DFT results

[HSE] rutile SnO2 [P42/mnm], S on O's site, net spin 0 μB at charge +2 and 1 μB at charge +1, in a metastable form at charge +2 (remark: one charge is never the lowest (negative U); a lower electronic state was found; from an extrapolated curve; such values missed their lab check): structural relaxation energy of the q = +1 state from the atomic positions of the q = +2 state = 2.75 eV
[HISS] diamond cubic elemental silicon, Se-Ga pair (Se(Si)–Ga(Si)), N↑ − N↓ equivalent to 0 μB at q = +1 and 1 μB at q = 0 (remark: such values missed their lab check): structural relaxation energy of the q = +1 state from the atomic positions of the q = 0 state = 0.04 eV, electron–phonon coupling strength (Huang–Rhys factor) in charge state +1, from the geometry of charge state 0 = 1.9, effective vibrational energy ħΩ of the charge +1 state along the +1/0 configuration coordinate = 23 meV, structural relaxation energy of the q = 0 state from the atomic positions of the q = +1 state = 0.04 eV, electron–phonon coupling strength (Huang–Rhys factor) in charge state 0, from the geometry of charge state +1 = 1.7, effective vibrational energy ħΩ of the charge 0 state along the +1/0 configuration coordinate = 21 meV